Calculated properties

B2GP-PLYP-D3(BJ)//ωB97X-D3(BJ) run on the gas-phase dissociative electron attachment e⁻ + ReO2Cl3 → ReOCl3 + O⁻ (remark: not checked against measurements) finished: thermochemical threshold energy at 0 K = 3.53 eV
ωB97M-V//ωB97X-D3(BJ) run on gas-phase dissociative electron attachment e⁻ + MoCp(OH) → Mo(OH) + Cp⁻ (remark: not checked against measurements) finished: thermochemical threshold energy at 0 K = 2.32 eV
r2SCAN-D4//ωB97X-D3(BJ) run on the gas-phase dissociative electron attachment e⁻ + LaCl2(SMe) → LaCl2⁻ + SMe (remark: not checked against measurements) finished: thermochemical threshold energy at 0 K = 2.42 eV
B2GP-PLYP-D3(BJ)//ωB97X-D3(BJ) run on gas-phase dissociative ionization e⁻ + C6H5F → C6H4F (SMILES Fc1[c]cccc1) + H⁺ + 2 e⁻, parent molecule: fluorobenzene (remark: this method's mean absolute error is over its lab check's limit) finished: thermochemical threshold energy at 0 K = 18.47 eV
CCSD(T)//ωB97X-D3(BJ) run on gas-phase DEA reaction MgClI + e⁻ → MgI + Cl⁻ (remark: not checked against measurements) finished: thermochemical threshold energy at 0 K = 1.19 eV
r2SCAN-D4//ωB97X-D3(BJ) run on reaction SnCl₃(OCH₂CF₃)(g) + e⁻ → SnCl₂(OCH₂CF₃)⁺(g, rearranged) + Cl⁻(g) + e⁻ (remark: not checked against measurements) finished: thermochemical threshold energy at 0 K = 8.10 eV
ωB97M-V//ωB97X-D3(BJ) run on gas-phase dissociative ionization e⁻ + GaH(OEt) → Ga(OEt) + H⁺ + 2 e⁻ (remark: not checked against measurements) finished: thermochemical threshold energy at 0 K = 14.45 eV
r2SCAN-D4//ωB97X-D3(BJ) run on cleavage of gaseous (InF₃)2 into the monomer anion InF₃⁻ and a neutral InF₃ monomer upon electron capture (remark: not checked against measurements) finished: thermochemical threshold energy at 0 K = -0.44 eV
CCSD(T)//ωB97X-D3(BJ) run on gas-phase reaction e + ReO₃F → ReO₂F + O⁺ + 2e (remark: not checked against measurements; some of this molecule's thresholds have a large triples correction) finished: thermochemical threshold energy at 0 K = 19.36 eV
r2SCAN-D4//ωB97X-D3(BJ) run on gas-phase electron-impact dissociative ionization e + W(CO)₃(PH₃) → W(CO)₃⁺ + PH₃ + 2e (remark: not checked against measurements) finished: thermochemical threshold energy at 0 K = 9.80 eV
B2GP-PLYP-D3(BJ)//ωB97X-D3(BJ) run on reaction HfO(OH)₂(g) + e⁻ → HfO(OH)⁺(g) + OH⁻(g) + e⁻ (remark: not checked against measurements) finished: thermochemical threshold energy at 0 K = 10.65 eV
CCSD(T)//ωB97X-D3(BJ) run on polar dissociation of an isolated SnHCl₃ molecule to SnCl₃⁺ and H⁻ by electron impact (remark: not checked against measurements) finished: thermochemical threshold energy at 0 K = 10.91 eV
CCSD(T)//ωB97X-D3(BJ) run on gas-phase reaction e + NbOBr → NbBr + O⁺ + 2e (remark: not checked against measurements; a large triples correction) finished: thermochemical threshold energy at 0 K = 21.18 eV
PBE0-D3(BJ)//ωB97X-D3(BJ) run on gas-phase dissociative ionization e⁻ + MgCpH → MgH⁺ + Cp + 2 e⁻ (remark: not checked against measurements) finished: thermochemical threshold energy at 0 K = 10.60 eV
CCSD(T)//ωB97X-D3(BJ) run on gas-phase dissociative electron attachment e⁻ + NMe3 → NMe2 + CH3⁻, parent molecule: trimethylamine (remark: not checked against measurements) finished: thermochemical threshold energy at 0 K = 3.25 eV
B2GP-PLYP-D3(BJ)//ωB97X-D3(BJ) run on the gas-phase dissociative ionization e⁻ + Nb(NtBu)Cl3 → Nb(NtBu)Cl2 + Cl⁺ + 2 e⁻ (remark: not checked against measurements) finished: thermochemical threshold energy at 0 K = 17.59 eV